Compound; Space group; Case; Theory; Remark; Result
lead(II) selenide (PbSe); Pm3̄m, No. 221; pressure: 2 GPa; DFT-PBEsol; -; average electron speed at the Fermi level 5.447 10⁵ m/s
ordered Sr₀.₅Ca₀.₅Mn₄As₂; P2/m, No. 10; -; r²SCAN+rVV10; -; theoretical band gap 0.00 eV
NiN₄H₆O₄; C2/m, No. 12; pressure: 4 GPa; HSE06+BSE; -; median of the energy distribution of optical transitions 7.848 eV
TiIrRhCd; F4̄3m, No. 216; -; DFT-HSE06; -; E_form -0.65 eV atom⁻¹
NdYIn2Al4; P4/mmm; -; LDA+U; -; "average DOS within approximately ±0.2 eV of the Fermi level 0.806 states/eV per atom; degree of spin polarisation around E_F -45.67 %; maximum local spin moment 0.867 Bohr magnetons"
TiMoTaC3; C2/c; -; WC; -; average DOS within approximately ±0.4 eV of the Fermi level 0.398 states/eV per atom
VCo₃; P6₃/mmc, No. 194; -1.5% biaxial strain parallel to (0001); HISS; -; theoretical band gap 0.00 eV
WMn₂Ge; P4/mmm, No. 123; (001) plane strained biaxially by +2.25%, remaining dimensions unchanged; SevenNet-0 (machine-learned potential); doubtful: it relaxed to a cell whose proportions differ from the given one's by over 8%; "energy difference ΔE with respect to the unstrained lattice 6.399 meV atom⁻¹; avg. in-plane stress (+ = tension) 3.236 GPa"
ScCsSe₂O₈; P3̄m1, No. 164; at the lattice parameters of ScTlSe₂O₈; mTASK; -; electron effective mass m* 1.14 m_0
CrNiAl₂; P4/mmm, No. 123; -; SCAN; doubtful: it includes the strain energy of another functional's geometry; E_form -0.49 eV atom⁻¹
ZrSnSi₂O₈; I4̄, No. 82; -3% biaxial strain parallel to (001); DFT (LDA); -; electron effective mass m* 0.50 m_0
W2RuCo3; R-3m; -; WC; -; "average DOS within approximately ±0.2 eV of the Fermi level 1.489 states/eV per atom; degree of spin polarisation around E_F -22.26 %; maximum local spin moment 0.737 Bohr magnetons"